Compound & Symmetry & System & Functional & Remark & Result \\
\hline
BaFPZn (100) surface & P4/nmm & 8.3 Å thick & HSE06@PBE & - & calculated band gap E_g 1.95 eV \\
YO & Fm-3m & - & PBE & - & density of states N(E) averaged over approximately E_F ± 0.2 eV 0.407 states/eV per atom; avg. Fermi velocity v_F 8.404 10⁵ m/s \\
Hf3Sb & P63/mmc & (0001) surface, 5.2 Å film & LDA & doubtful: it includes the strain energy of another functional's geometry & specific surface energy 1.49 J m-2 \\
lithium arsenide (Li₃As) & Fm3̄m & (110) slab, 10.8 Å thick & PBE & - & specific surface energy 0.66 J m-2 \\
3R-molybdenum disulphide & - & nanosheet, layer count 3 & PBE+D3(BJ) & - & cleaving energy 0.55 J m-2 \\
As₄CZr₄ & I4/mmm & - & PET-OMAD-S (machine-learned potential) & - & formation energy per atom -0.39 eV atom⁻¹ \\
CGe₃Si₄ & Pm & V_C⁰ (site 2 of 2), 32-atom simulation cell, with respect to the elemental phases & PW91 & doubtful: it includes the strain energy of another functional's geometry & defect formation enthalpy ΔH_f 0.24 eV \\
AlAs₂Ga (100) surface & Pmn2₁ & 8.1 Å thick & PW91 & - & CBM depth below vacuum 3.86 eV \\
N₂NbTi & I4₁/amd & - & r2SCAN & - & formation energy per atom -1.57 eV atom⁻¹ \\
GeNiPdSi (100) surface & Pmn2₁ & 6.7 Å thick & MACE-MPA-0 (machine-learned potential) & - & specific surface energy 1.31 J m-2 \\
Ti4Si3Ge & P2/m & - & PBEsol & - & density of states N(E) averaged over approximately E_F ± 0.4 eV 0.586 states/eV per atom \\
cadmium sulphide (CdS) & I4/mmm & Al_Cd, (001)-oriented, in-plane biaxial strain of +3%, 1 of 16 sites doped & PBEsol & - & ΔE_sub -0.99 eV \\